Simulation summary

## ordered Sn0.75Ge0.25S2 (space group P-3m1, no. 164)
HSE06 results
theoretical smallest direct band-gap energy Eg,dir: 2.12 eV

## Sr3Ru2O7 (space group Ccce)
r2SCAN results
formation energy per atom: -2.23 eV per atom

## TlLa8Ga15O36 (space group Pm, no. 6)
r²SCANh results
atomic volume: 13.4 Å³/atom

## Cu2Fe2Mo3O12 (space group Pbcn)
r²SCAN+U results
formation energy per atom: -1.63 eV per atom

## Ac2Ti3O9 (space group I4/mcm, no. 140)
r²SCAN for the defects, against the other code's G0W0 band edges results
n-type pinning energy below the G0W0 conduction band minimum: -0.21 eV

## Sc3MgCu8 (space group P3m1)
r2SCAN results
formation energy per atom: -0.23 eV per atom

## BaCa4Te5 (space group C2/m)
HSE06 results
theoretical band gap: 2.22 eV

## PbIn2Te4 (space group R-3m)
HSE06+D3 results
theoretical smallest direct band-gap energy Eg,dir: 1.26 eV
theoretical Eg (with SOC): 0.66 eV
calculated density: 6.39 g/cm^3
formation energy ΔEcp relative to the most competing phases: 73 meV/atom

## TaNb2Sb (space group P4/nmm, no. 129)
r²SCAN+rVV10 results
formation energy per atom: -0.12 eV per atom

## K2Ba3Hf2O5ClF5 (space group P4mm, no. 99)
r²SCAN+rVV10 results
atomic volume: 17.2 Å³/atom

## ramsdellite TiO2 (space group Pnma, no. 62)
r2SCAN results
modulus of elasticity in shear: 60 GPa
E: 147 GPa
experiment: TiO2 (phase not stated): shear modulus = 112 GPa, Young's modulus = 283 GPa (298 K, isotropic average from single-crystal elastic constants)

## Sc3ZrAlSi2Te (space group Cmcm, no. 63)
r²SCAN+rVV10 results
bulk modulus B: 78 GPa

## (10-10)-oriented V3Ga2C2 surface (space group P6_3/mmc, no. 194)
r2SCAN results
γ_surf: 1.74 J/m^2

## Ag2HgGeSe4 (space group I-4, no. 82)
HSE06 results
theoretical smallest direct band-gap energy Eg,dir: 0.81 eV

## Fe3Pd (space group Fm-3m, no. 225)
r2SCAN results
maximum local magnetic moment: 3.17 Bohr magnetons
magnetization: 2.09 T
magnitude of the spin polarisation of the Fermi-level density of states: 57 %
E(lowest non-FM order) − E(FM): 171 meV per magnetic atom

## (0 6 1)-oriented SmCoGe2 surface (space group Cmcm, no. 63)
r2SCAN results
γ_surf: 0.99 J/m^2